Simulation summary

Fe_2/m-HfO2(-111) with 2.3 terminal OH/nm² and 2.3 bridging OH/nm² (most stable configuration found, no reaction with the surface) was studied in r2SCAN+rVV10 (remark: this method missed its lab check), where its Eb = [n E_adatom/slab − E_cluster/slab − (n − 1) E_slab]/n equals 0.43 eV, its E_(N−1) + E1 − EN (adsorbed clusters and isolated adatom) equals 0.87 eV, its formation energy per atom relative to the bulk metal equals 2.36 eV and its binding energy per atom relative to free atoms (positive = bound) equals 2.52 eV.
Within r2SCAN ΔSCF, the Al_Y-Ge_Y associate in cubic Y2O3 (Ia-3, No. 206) (charge +1, on the Y site with 6 O at 2.28 Å and the Y site with 6 O at 2.25 to 2.33 Å, atom: O with 1 Ge at 1.78 Å and 2 Y at 2.37 to 2.38 Å, 1.8 Å from the defect) (remark: such values missed their lab check) is found to have an O 1s core-electron binding energy shift (ΔCEBE) relative to the pristine lattice of 0.83 eV, an initial-state contribution to the O 1s core-level shift relative to the perfect crystal of 0.81 eV and a ΔEB(O 1s) due to final-state effects (vs. the pristine host) of 0.02 eV.
An O atom (bonded to C and Al, and to Si of the surface) of intact adsorbed AlMe2(OiPr) on (101) face of alpha-cristobalite (SiO2) bearing 4.9 fluorine atoms per square nanometer (surface concentration Γ = 0.61 nm⁻²) was studied in PBEsol ΔSCF on r2SCAN+rVV10 geometries (remark: its lab check passed, but had no case like this), where its O 1s core-level binding energy (CLBE, from the surface's pre-adsorption vacuum level, aligned to one measured peak) equals 539.56 eV and its O 1s binding energy shift relative to the substrate peak equals 0.63 eV.
O interstitial near the SiO2–Si(001) interface (2.8 Å into the Si from interface 1, bonded to 2 Si at charge 0) was studied in TASK (remark: one site in one model; shallow levels aren't counted), where its equilibrium charge state for any Fermi level position in the Si gap equals 0.00 e.
Within rev-vdW-DF2, the sublimation 1/4 Zn4(C5H9O)4(Et)4(s) → ZnC7H14O(g) (C5H9O has SMILES [O-]CC1CCC1) (molecular crystal, space group I41/a, 2 formula units per primitive cell) (remark: this method missed its lab check on differences between like compounds) is found to have a ΔZPVE (solid → vapor) of -3.6 kJ mol⁻¹.
The etch step (*Si)3SiH + Br(g) → (*Si)3Si• + HBr(g) (Br• taking H) on Si(111), with one H on each top Si atom (1.15 nm² cell) was studied in r2SCAN+rVV10 (remark: the saddle may be that of another motion), where its Br-H distance at the transition state (a bond that the reaction forms) equals 1.55 Å and its silicon–hydrogen separation in the transition state for the bond that breaks equals 1.89 Å.
The reaction Si-Si + H2 → Si-H + H-Si of one molecule with one Si-Si bond in SiOₓ glass (x = 1.5, simulated as Si44O66) (at one 2.41 Å bond picked as typical, with the attacked Si bonded to 4 Si, and the leaving Si to 2 O and 2 Si at angles of 102°, 110° and 118° to the bond) was studied in r2SCAN+rVV10 (remark: barely checked against measurements; the glass is a bond-switching model; other bonds change too; probably about 0.2 eV too low, to judge by coupled cluster on molecules), where its saddle-point energy (isolated molecule + pristine glass taken as zero) equals 2.18 eV and its reaction barrier measured from the molecule's most stable state beside the bond equals 2.31 eV.
V_Si close to the interface between nitrided SiO2 and the polar faces of 4H-SiC (3.8 Å into the 4H-SiC from interface 2, the C face, (000-1), of 4H-SiC against nitrided SiO2, at a site bonded to 4 C) was studied in HSE (remark: one site in one model; this method missed its lab check), where its C-13 Fermi contact hyperfine constant A_iso of the most spin-polarized atom, charge state -1 equals 45.7 MHz.